With HSE, we obtain for an Al–vacancy defect pair (Al_Hf–V_O) in monoclinic HfO₂ (O site with 3 Hf ligands, mean bond length 2.08 Å, net spin moment 1 μB when the charge is 0 and 0 μB when it is -1, metastable geometry at charge -1) (remark: the host also self-traps holes; such values missed their lab check) an emission bandwidth at 0 K for hole capture by a center of charge -1 of 0.51 eV. With r2SCAN+rVV10//rev-vdW-DF2, we obtain for decomposition of SiH₃Cl* to SiH₃* + Cl* on Co/Si-terminated CoSi(100) preloaded with 1.9 (EtCp)/nm² (lateral cell area: 1.56 nm²) (remark: not checked against measurements; it may split as it lands; the slab's lower magnetic state isn't used) a surface reaction energy ΔE, each adsorbate in its own cell of -0.28 eV.